At the r2SCAN+U+rVV10 level, K<sub>2</sub>LiCu<sub>2</sub>Cl<sub>6</sub> (space group C2/m) shows a cell volume per atom of 24.1 Å^3/atom.

At the r2SCAN+rVV10 level, Li4Tb3DyTe8 (space group R-3m) shows a nearest-neighbour bond length d(Li–Te) of 3.03 Å, a nearest-neighbour bond length d(Dy–Te) of 3.07 Å and a nearest-neighbour bond length d(Tb–Te) of 3.08 Å.

According to r2SCAN+rVV10, C<sub>6</sub>H<sub>13</sub>N<sub>3</sub>O<sub>11</sub>P<sub>2</sub>Zn<sub>2</sub> (space group P-1) has a C 2p electron count per atom (filled states) of 2.6, a DOS-weighted average of E − E<sub>VBM</sub> over occupied C 2p states of -5.18 eV, a P 3p electron count per atom (filled states) of 1.1, a DOS-weighted average of E − E<sub>VBM</sub> over occupied P 3p states of -5.03 eV, an O 2p electron count per atom (filled states) of 5.1 and a DOS-weighted average of E − E<sub>VBM</sub> over occupied O 2p states of -2.94 eV.

According to DFT-r2SCAN, Ca<sub>2</sub>MgAu<sub>2</sub>In<sub>3</sub> (space group Cm) has an unscreened free-electron (Drude) plasma energy of 4.32 eV, a smallest principal Drude plasma energy ħω_p of 4.07 eV, a first (lowest) plasmon energy of 11.31 eV, a plasmonic quality factor −ε<sub>1</sub>/ε<sub>2</sub> at 633 nm of 0.00, a fraction of incident sunlight absorbed by an opaque specimen of 39 % and a T<sub>vis</sub> of a 10 nm film of 19 %.